Calculated properties

Calculations on a (010)-oriented film of V3W3Cr2 (film thickness ca. 8 Å, Miller indices {110} in the underlying tetragonal lattice, Nb substitution at the outermost V positions) with hybrid DFT (HSE06) yield a work function Φ of 4.85 eV. With DFT (LDA), we obtain for the CoCuAl2 (1 1 0) surface [Fm-3m] (4.1 Å thick) a work function Φ of 4.87 eV. With hybrid DFT (HSE06), we obtain for the (100) surface of V8Ir [I4/mmm] (8.9 Å film) a work function Φ of 3.84 eV. Calculations on the Ti4Ru5Sn (1 1 0) surface [P4/mmm] (8.7 Å thick) with hybrid DFT (HSE06) yield a work function Φ of 4.50 eV. With hybrid DFT (HSE06), we obtain for the Zr2NbIn (1 1 0) surface [P4/mmm] (12.4 Å thick) a work function Φ of 4.28 eV. With r2SCAN+SOC, we obtain for the Zr3Sn (1 1 1) surface [Pm-3m] (7.6 Å thick) a work function Φ of 4.04 eV. Calculations on Br substituting for Te (2-fold site) in a sheet of GeTe (1 in 16) with DFT (r2SCAN) (remark: doubtful) yield a work function Φ of 4.28 eV. With N12, we obtain for the (010) surface of TiMo8 [C2/m] (6.6 Å film) a work function Φ of 4.37 eV. With DFT (LDA), we obtain for the (001) surface of LaBi2Sb2 [Cmcm] (9.5 Å film) a work function Φ of 4.20 eV. Calculations on the Mg7Pd2Ag (11-20) surface [P3m1] (9.2 Å thick) with optPBE-vdW yield a work function Φ of 3.71 eV. With r2SCAN+rVV10, we obtain for the (10-10) surface of LaScNi2Ga2 [P-3m1] (14.7 Å film) (remark: doubtful: the cells may differ in a second way, such as a distortion that only some of them made, so their differences needn't come from the stated change) a work function Φ of 3.68 eV. With DFT (r2SCAN), we obtain for the Mg3Pd (11-20) surface [P6_3/mmc] (6.9 Å thick) a work function Φ of 3.91 eV. Calculations on the ZrTiPd (1 1 0) surface [P4/mmm] (9.0 Å thick) with hybrid DFT (HSE06) yield a work function Φ of 3.73 eV. With DFT (r2SCAN), we obtain for the La6BiSe5 (0 1 0) surface [C2/m] (19.5 Å thick) a work function Φ of 2.18 eV. Calculations on the (110) surface of ScAg2Zn [P4mm] (11.7 Å film) with hybrid DFT (HSE06) yield a work function Φ of 3.96 eV. Calculations on the (010) surface of Ni3Si4 [C2/m] (5.4 Å film) with DFT (PBEsol) yield a work function Φ of 4.90 eV.